{"formula": "Pd13Ga5", "sg": "No. 12", "case": "r2SCAN-relaxed structure, b < c < a", "xc": "r²SCAN+SOC + Boltzmann transport with a constant mean free path", "remark": "the same calculation in r2SCAN missed its lab check", "apparent carrier density from the size of the mean Hall coefficient at 295 K [×10²² cm⁻³]": 2.68, "Hall mobility at 295 K per nm of mean free path [cm²/(V s)]": 1.06}
{"formula": "transition state in the aqueous cleavage of the Si-O bond of Si(SiH3)3-OH (a cluster model of silicon) by HF with H3O⁺", "case": "3 further explicit waters, etchant at 1 mol/L, its parts already together, direct path with no adduct; at this point: Si-F forms, Si-O breaks and 3 H transfers", "xc": "B3LYP-D4/C-PCM", "Si-O distance (bond to the leaving group) [Å]": 1.821, "magnitude of the imaginary frequency [cm-1]": 147, "Si-F distance (forming bond) [Å]": 2.423, "angle between the forming bond and the bond to the leaving group [degrees]": 177}
{"formula": "TS of SiCl3(CH2CH2CH3) + Si(OH)2(OSiH3)2 → Si(OH)(OSiH3)2(OSiCl2(CH2CH2CH3)) + HCl (gas phase)", "case": "singlet path; second reactant: a molecular model of a geminal silanol; surface modeled: silica", "xc": "ωB97X-D3(BJ)", "H-Cl distance (forming bond) [Å]": 1.76, "H-Cl Mayer bond order (forming bond)": 0.33}
{"formula": "process e⁻ + AlCl(NH3) → AlCl⁻ + NH3 (DEA, gas phase)", "xc": "r²SCAN-D4//ωB97X-D3(BJ)", "remark": "not checked against measurements", "thermochemical threshold energy at 0 K [eV]": 0.19}
{"formula": "fcc Rh(111) under a thin melt-quenched Si3N4 layer", "case": "layer of 48 atoms per nm², mean of 2 samples, 100 Å² surface cell", "xc": "r²SCAN", "remark": "not checked against measurements; a learned potential made the layer", "fraction of reflected electrons that keep their in-plane wavevector": 0.31, "fraction of electrons reflected into another band": 0.50}
{"formula": "dissociation of adsorbed CH2NH into CH2N* and H* on Si-terminated NbSi2(10-12)", "xc": "harmonic transition-state theory on r²SCAN+rVV10//rev-vdW-DF2", "remark": "the same calculation in rev-vdW-DF2 missed its lab check on barriers; the surface itself rearranges", "log10 of the forward rate constant in s⁻¹ (200 °C)": 4.5, "log10 of the forward rate constant in s⁻¹ (300 °C)": 6.0, "log10 of the forward rate constant in s⁻¹ (400 °C)": 7.1, "log10 of the backward rate constant in s⁻¹ (300 °C, per site at unit coverages)": 1.3, "log10 of the reaction probability per collision from the gas (300 °C)": 0.0}
{"formula": "the reaction Ru(C2H5)Cp(CO)* → Ru(C2H5)(CO)* + (Cp)* on Ru(0001)", "xc": "rev-vdW-DF2", "remark": "this method missed its lab check; DFT didn't follow the whole path", "activation barrier from the adsorbed reactant [eV]": 0.56}
{"formula": "amorphous multicomponent oxide with In, Ga and Zn cations in a mole ratio of 5:1:3", "case": "Zn atom (bonded to 4 O; 2.56 Å from the defect) at interstitial H (charge +1; as a hydroxyl; nearest metals Ga at 2.4 Å, Zn at 2.5 Å, Zn at 2.6 Å, Zn at 3.1 Å and Ga at 3.2 Å)", "xc": "r²SCAN", "remark": "not checked against measurements; a learned potential made the glass; includes a lasting rearrangement of the glass; without the cell's charged background, about 0.2 eV higher per unit of positive charge; with the core hole its sign may differ", "initial-state Zn 1s binding-energy shift (relative to its element's mean in the defect-free film) [eV]": -0.03, "initial-state Zn 1s binding-energy shift (relative to the same atom without the defect) [eV]": 0.03}
{"formula": "Ir", "sg": "No. 225", "case": "Al_Ir–O_Ir pair (with O off-center), 108-site supercell, pair separation 4.57 Å, lattice-site separation 3.85 Å, no common host neighbors, O coordinated by 3 Ir", "xc": "RPBE on rescaled r²SCAN geometries", "remark": "the same calculation in r2SCAN missed its lab check on indium's pairs in Cu and Ag; may include binding to the vacancy beside O", "binding energy (positive if they attract) [eV]": -0.143}
{"formula": "C", "sg": "Fd-3m", "case": "O on C's site next to Sn on C's site, charge -2, atom: O with 1 C at 1.27 Å and 1 Sn at 1.82 Å, part of the defect", "xc": "HSE06 ΔSCF on r²SCAN geometries", "remark": "such values missed their lab check", "core-level O 1s binding-energy shift (relative to interstitial O at charge 0) [eV]": -4.53}
{"formula": "the reaction CCHCHCCHC* → CHCCHCHC* + C* on Rh(111) precovered with 4.0 CO per nm²", "case": "1.01 nm² cell", "xc": "r²SCAN+rVV10//rev-vdW-DF2", "remark": "the same calculation in rev-vdW-DF2 missed its lab check on clean surfaces' barriers; the slab's lower magnetic state isn't used", "activation barrier from the adsorbed reactant [eV]": 1.47, "reverse activation barrier from the separately adsorbed products [eV]": 1.27, "energy of the transition state less that on the clean surface, both relative to the gas [eV]": 0.13}
{"formula": "cubic BAs", "case": "interstitial Mg, in the energetically most favorable arrangement on its migration route", "xc": "r²SCAN", "remark": "not checked against measurements", "isotropic principal value of the elastic dipole (positive if it expands the crystal) (charge +2, Fermi level at the valence band top) [eV]": 15.8}
{"formula": "a free-standing (100) film of 6 cation layers cut from antipolar orthorhombic (Pbca) HfO2", "case": "indexed on a 10.0 × 5.2 × 5.0 Å cell, with 1 NH3 taken up on each face per 26 Å² cell", "xc": "HSE06 on r²SCAN+rVV10 geometries", "remark": "not checked against measurements; sensitive to the arrangement of H", "magnitude of the difference between its faces' vacuum levels [eV]": 0.01, "change in ionisation energy from the bare film (from the bulk band edge, mean of both faces) [eV]": -2.18}
{"formula": "RuAl6", "sg": "No. 63", "xc": "r²SCAN+rVV10//rev-vdW-DF2", "remark": "has imaginary modes", "formation energy [eV/atom]": -0.3}
{"formula": "gas-phase reaction AlMe2(nPr) → AlMe2 + nPr", "xc": "PBE0-D3(BJ)", "remark": "not checked against measurements", "bond dissociation enthalpy at 298 K [kJ/mol]": 308.7, "reaction entropy at 298 K and 1 bar [J/(mol K)]": 174}
{"formula": "prereaction complex for the ligand exchange WO2Cl2(g) + Zn(C2H5)2(g) → WO2(C2H5)Cl(g) + Zn(C2H5)Cl(g)", "case": "multiplicity: singlet", "xc": "PW6B95-D3(BJ)//ωB97X-D3(BJ)", "remark": "not checked against measurements", "enthalpy at 298 K relative to the separated reactants [kJ/mol]": -25.5}